Computed values

trigonal Mg<sub>2</sub>ZnSTe<sub>2</sub> (#156) was studied in GGA-PBE, where its density ρ equals 3.801 g/cm^3, its mean nearest-neighbor separation equals 2.603 Å, its lattice constant a equals 4.334 Å, its unit cell dimension c equals 10.78 Å and its mean distance d<sub>avg</sub> of the 4 nearest atoms from the Mg site equals 2.715 Å. Within GGA-PBE, rhombohedral ZrSi<sub>4</sub>C<sub>5</sub> (#160) is found to have a density ρ of 3.769 g/cm^3, a mean nearest-neighbor separation of 1.929 Å, a lattice constant a of 3.173 Å, a unit cell dimension c of 39.95 Å and a mean distance d<sub>avg</sub> of the 4 nearest atoms from the Zr site of 2.136 Å. Within GGA-PBE, C14 HfFe<sub>2</sub> is found to have a density ρ of 11.24 g/cm^3, a mean nearest-neighbor separation of 2.603 Å, a lattice constant a of 4.959 Å, a unit cell dimension c of 8.053 Å and a mean distance d<sub>avg</sub> of the 16 nearest atoms from the Hf site of 2.933 Å. Experiment gives it a = 4.978, c = 8.137 Å (MgZn2 type (C14)). B2 LaMg (Pm-3m) (-1% biaxial strain in the (110) plane) was studied in GGA-PBE, where its density ρ equals 4.415 g/cm^3, its mean nearest-neighbor separation equals 3.400 Å, its shortest bond length from Mg to its first coordination sphere equals 3.400 Å, its maximum first-shell Mg–neighbour separation r<sub>max</sub> equals 3.433 Å and its ε<sub>⊥</sub> (normal to the (110) plane) equals 0.451 %. CoMnP (P-62m) (started as Amm2) was studied in GGA-PBEsol, where its density ρ equals 7.391 g/cm^3, its mean nearest-neighbor separation equals 2.245 Å, its lattice constant a equals 5.768 Å, its unit cell dimension c equals 3.389 Å and its minimum pair distance r<sub>min</sub> around Co sites equals 2.183 Å. Within r²SCAN, trigonal GaB<sub>2</sub>As<sub>3</sub> (#156) is found to have a density ρ of 5.302 g/cm^3, a mean nearest-neighbor separation of 2.154 Å, a lattice constant a of 3.563 Å and a unit cell dimension c of 18.01 Å. Within GGA-PBEsol, monoclinic ZrSn<sub>3</sub>O<sub>8</sub> (#3) is found to have a density ρ of 6.595 g/cm^3, a mean nearest-neighbor separation of 2.041 Å, a lattice constant a of 4.846 Å, a b of 5.717 Å, a unit cell dimension c of 5.230 Å and an angle between the a and c axes of the conventional cell of 91.24 degrees. Within GGA-PBEsol, trigonal ScTaInC (#156) (P3m1 ordering, 17% unlike pairs) is found to have a density ρ of 8.935 g/cm^3, a mean nearest-neighbor separation of 2.417 Å, a lattice constant a of 3.211 Å and a unit cell dimension c of 29.37 Å. tetragonal Cr<sub>3</sub>MoO<sub>12</sub> (#75) was studied in GGA-PBE, where its density ρ equals 3.179 g/cm^3, its mean nearest-neighbor separation equals 1.699 Å, its lattice constant a equals 4.807 Å, its unit cell dimension c equals 10.04 Å and its mean distance d<sub>avg</sub> of the 5 nearest atoms from the Cr site equals 1.757 Å. Within GGA-PBEsol, rhombohedral Fe<sub>2</sub>Co<sub>4</sub>AgSi (#166) is found to have a density ρ of 8.878 g/cm^3, a mean nearest-neighbor separation of 2.355 Å, a lattice constant a of 3.984 Å, a unit cell dimension c of 19.73 Å and a mean distance d<sub>avg</sub> of the 14 nearest atoms from the Ag site of 2.650 Å. Within LDA, tetragonal strontium stannate (#127) is found to have a density ρ of 6.528 g/cm^3, a mean nearest-neighbor separation of 2.144 Å, a lattice constant a of 5.618 Å, a unit cell dimension c of 4.099 Å and a mean distance d<sub>avg</sub> of the 6 nearest atoms from the Sn site of 2.040 Å. In experiments on SrSnO3 (orthorhombic, Pnma), the density is 6.56 g/cm³ (powder, X-ray density). Within GGA-PBEsol, BaInAlO4 (R3m) is found to have a density ρ of 5.761 g/cm^3, a mean nearest-neighbor separation of 2.048 Å, a lattice constant a of 3.461 Å, a unit cell dimension c of 28.60 Å and a mean distance d<sub>avg</sub> of the 4 nearest atoms from the Ba site of 2.427 Å.